First-principles data

Within HSE06-D3//r2SCAN+rVV10, adsorption system of H2Se on hydroxylated Al2O3(0001) (α phase), 15.3 bridging OH nm^-2 (molecularly adsorbed at 0.73 per nm²) (remark: not checked against measurements) is found to have an adsorption energy, defined as E(adsorbate/surface) − E(surface) − E(free adsorbate) of -0.50 eV.
Within RPBE-D3//r2SCAN+rVV10, adsorbed COS on unpassivated Si(100) with a p(2×2) buckled-dimer reconstruction (molecularly adsorbed at 0.85 per nm²) (remark: the same calculation in r2SCAN+rVV10 missed its lab check; partly dissociated, with a bond stretched by over 18%) is found to have an adsorption energy, defined as E(adsorbate/surface) − E(surface) − E(free adsorbate) of -1.49 eV.
CF4 adsorbed on the clean m-HfO2(-111) surface (molecularly adsorbed at 0.76 per nm²) was studied in r2SCAN+rVV10 (remark: not checked against measurements), where its adsorption energy, defined as E(adsorbate/surface) − E(surface) − E(free adsorbate) equals -0.43 eV.
InMe3 adsorbed on bare anatase TiO2(101) (molecularly adsorbed at 0.86 per nm²) was studied in HSE06-D3//r2SCAN+rVV10 (remark: not checked against measurements), where its adsorption energy, defined as E(adsorbate/surface) − E(surface) − E(free adsorbate) equals -1.28 eV.
SiH2(NEt2)2 adsorbed on hydroxylated hexagonal La2O3(0001), with 10.0 OH per nm² (molecularly adsorbed at 0.83 per nm²) was studied in rev-vdW-DF2//r2SCAN+rVV10 (remark: not checked against measurements; one of several forms of this termination; the surface is metastable, as it has a lower form; a bond of the surface opens), where its adsorption energy, defined as E(adsorbate/surface) − E(surface) − E(free adsorbate) equals -1.11 eV.
Within optB88-vdW//rev-vdW-DF2, P(CH3)3 adsorbed on θ-CuAl2(001) with Al termination (remark: the same calculation in rev-vdW-DF2 missed its lab check) is found to have an energy of adsorption (negative = exothermic) of -1.22 eV and a formation energy relative to CH4(g), PH3(g) and H2(g) of 0.12 eV.
PhSH adsorbed on amorphous Si2N2O with 1.7 NH2, 3.4 OH and 3.4 NH per nm² (coverage 0.85 per nm², intact) was studied in HSE06-D3//r2SCAN+rVV10 (remark: not checked against measurements; one small patch, and a learned potential made the glass; the surface is metastable, as it has a lower form), where its adsorption energy, defined as E(adsorbate/surface) − E(surface) − E(free adsorbate) equals -0.88 eV.
Within RPBE//rev-vdW-DF2, BH2Cl_ads on nickel (111) (remark: the same calculation in rev-vdW-DF2 missed its lab check) is found to have an energy of adsorption (negative = exothermic) of -1.05 eV and a formation energy relative to BH3(g), HCl(g) and H2(g) of -1.93 eV.
borazine adsorbed on α-cristobalite SiO2(101) with 4.9 single silanols per nm² (molecularly adsorbed at 0.61 per nm²) was studied in ωB97M-V//r2SCAN+rVV10 (remark: the same calculation in r2SCAN+rVV10 missed its lab check), where its adsorption energy, defined as E(adsorbate/surface) − E(surface) − E(free adsorbate) equals -0.55 eV.
Within r2SCAN+rVV10//rev-vdW-DF2, AlF3_ads on iridium (111) (remark: the same calculation in rev-vdW-DF2 missed its lab check) is found to have an energy of adsorption (negative = exothermic) of -1.69 eV and a formation energy E_f with respect to solid aluminum and gaseous HF and H2 of -5.48 eV.
F2 adsorption on Ge(100)-2×1 with a single Cl on each atom of every dimer (molecularly adsorbed at 0.78 per nm²) was studied in ωB97M-V//r2SCAN+rVV10 (remark: not checked against measurements; at best metastable, as a reacted form is lower in r2SCAN+rVV10), where its adsorption energy, defined as E(adsorbate/surface) − E(surface) − E(free adsorbate) equals -0.05 eV.
Within HSE06-D3//r2SCAN+rVV10, MgCp2 adsorbed on a free monolayer of MoS2, with one top S in 16 missing (molecularly adsorbed at 0.72 per nm²) (remark: not checked against measurements) is found to have an adsorption energy, defined as E(adsorbate/surface) − E(surface) − E(free adsorbate) of -0.80 eV.
HI adsorbed on Cu(111) was studied in rev-vdW-DF2 (remark: this method missed its lab check), where its energy of adsorption (negative = exothermic) equals -0.33 eV.
SiH2(NEt2)2 adsorbed on hydroxylated bixbyite Y2O3(111), with 3.1 bridging OH per nm² (molecularly adsorbed at 0.52 per nm²) was studied in RPBE-D3//r2SCAN+rVV10 (remark: not checked against measurements), where its adsorption energy, defined as E(adsorbate/surface) − E(surface) − E(free adsorbate) equals -1.64 eV.
[AlF(CH3CH(CH2)CH3)2] adsorbed on Al3Ta(110) terminated by a layer of Al atoms was studied in rev-vdW-DF2 (remark: this method missed its lab check), where its energy of adsorption (negative = exothermic) equals -1.92 eV and its E_form using solid Al and CH4, HF and H2 gases as references equals 1.87 eV.
CH3 adsorbed on Si-terminated CoSi2(111) was studied in rev-vdW-DF2 (remark: this method missed its lab check), where its energy of adsorption (negative = exothermic) equals -2.35 eV and its E_f (vs. CH4(g), H2(g)) equals 0.11 eV.